AM05 predicts that C-site Ge (Ge_C) in Nb4AlSnC2 (space group P-6m2) (1 out of 8) has an electronic density of states near the Fermi level (within about 0.4 eV) of 0.491 states/eV per atom. r2SCAN gives a (010)-cut slab of iron(II) diphosphate (approx. thickness 12 Å, Cr instead of the outermost Fe) an ionisation energy of 4.00 eV. r2SCAN+SOC predicts that the WAg(100) surface (space group Cmme) (t_film = 6.3 Å) has an E_vac − EF of 4.06 eV. rev-vdW-DF2 gives a neutral B vacancy in LiYB4H16 (space group P-42m) (44-atom cell) a net magnetic moment of the simulation cell (spin only) of 1 Bohr magnetons and a maximum atom-resolved spin moment of 0.355 Bohr magnetons. rVV10 gives ordered In3Se3.75S0.25 (space group R3m) an electronic density of states near the Fermi level (within about 0.4 eV) of 0.208 states/eV per atom. r2SCAN predicts that PdAu6Cu (space group P4/mmm) has a lattice parameter a of 4.047 angstrom and a lattice parameter c of 8.047 angstrom. MS-B86bl gives a neutral Pt vacancy in PtAl3 (space group Cmcm) (32-atom cell, Al-rich) (remark: doubtful: it includes the strain energy of another functional's geometry) a ΔEf of 1.13 eV. PBEsol predicts that the Y3Sn7(100) surface (space group Cmmm) (t_film = 4.4 Å) has an E_vac − EF of 3.80 eV. r2SCAN+SOC predicts that Au substituting for Ag (next to 7 Ag and 6 Cu) in Ag5Cu3 (space group Pmm2) (1 in 20) has an electronic density of states near the Fermi level (within about 0.4 eV) of 0.272 states/eV per atom. r2SCAN+D3(BJ)-ATM predicts that a neutral Na interstitial (Na_i) in NaBiZr2O6 (space group C2/m) (supercell size: 30 atoms, reference: pure elements) has a ΔEf of -0.16 eV. HSE06 predicts that Ti2CoIrGe2 (space group Pmc2_1) has a formation enthalpy of -0.65 eV atom⁻¹. PBEsol gives the CsAgS3(100) surface (space group C2/c) (t_film = 11.2 Å) a surface energy σ of 0.47 J/m².